## body-centered tetragonal indium(101)/tetragonal ditantalum boride (101) interface
r²SCAN+rVV10 results
work of separation: 2.85 J m⁻²
d_min (film–substrate): 2.46 Å
contact potential difference: 0.326 eV

## fcc platinum(111)/cubic hafnium oxide (111) interface
r²SCAN+rVV10 results
remark: this method failed a lab check: work of separation
work of separation: 1.25 J m⁻²

## tetragonal tungsten disilicide (001)/hexagonal gallium(II) sulfide (0001) interface
r²SCAN+rVV10 results
remark: this method failed a lab check: work of separation
work of separation: 0.447 J m⁻²

## cubic cadmium telluride (110)/cubic gallium nitride (110) interface
r²SCAN+rVV10 results
work of separation: 0.853 J m⁻²
d_min (film–substrate): 2.27 Å
interfacial dipole shift: -0.243 eV

## zinc-blende zinc telluride (110)/monoclinic arsenic telluride (201) interface
r²SCAN+rVV10 results
work of separation: 0.221 J m⁻²
d_min (film–substrate): 2.84 Å
interfacial dipole shift: 0.341 eV

## molybdenum mononitride (101̄0) with an indium(101) overlayer
r²SCAN+rVV10 results
work of separation: 1.17 J m⁻²
adhesion work (no more than twice the surface energy of the metal): 1.03 J m⁻²
equilibrium wetting angle θeq: 0 °
interfacial distance: 2.12 Å

## monoclinic niobium diarsenide (201̄)/rhombohedral calcium cyanamide (011̄2) interface, coincidence cell 2
r²SCAN+rVV10 results
remark: this method failed a lab check: work of separation
work of separation: 0.510 J m⁻²

## Fm-3m BaO(100) on Pm-3m SrTiO3(100)
r²SCAN+rVV10 results
work of separation: 2.95 J m⁻²
d_min (film–substrate): 1.98 Å
interfacial dipole shift: -2.88 eV